Calculations on a Na2Mo2O7(110) slab (C2/m) with r2SCAN yield a surface energy γ of 0.26 J/m^2. With r2SCAN, we obtain for a HfZrSb(102) slab (Pnma) a surface energy γ of 1.60 J/m^2. Calculations on a SrCaOs6Pt2Sb24(10-11) slab (R-3) with r2SCAN yield a surface energy γ of 0.96 J/m^2. Calculations on the (112) surface of CuSc6N4 (I4/mmm) with r2SCAN yield a surface energy γ of 1.38 J/m^2. Calculations on a KCaCu2Sb2(0001) slab (P-3m1) with r2SCAN+rVV10 yield a surface energy γ of 0.55 J/m^2. With r2SCAN, we obtain for a K2SnH6(211) slab (Fm-3m) a surface energy γ of 0.08 J/m^2. Calculations on a beta-BeI2(102) slab with r2SCAN+rVV10 yield a surface energy γ of 0.24 J/m^2. Calculations on the (0001) surface of Zn2GaAl (R3m) with r2SCAN+rVV10 yield a surface energy γ of 0.69 J/m^2. With r2SCAN, we obtain for the (010) surface of AlGe2As (Pmm2) a surface energy γ of 1.06 J/m^2. With r2SCAN+rVV10, we obtain for the (11-23) surface of LuHf3NiRh3Bi4 (R3m) (no spin) (remark: may be polar) a surface energy γ of 1.76 J/m^2. With r2SCAN, we obtain for the (131) surface of ScGe2 (Cmcm) a surface energy γ of 1.14 J/m^2. With r2SCAN+rVV10, we obtain for a MgAl2Te4(101) slab (I-4) a surface energy γ of 0.58 J/m^2.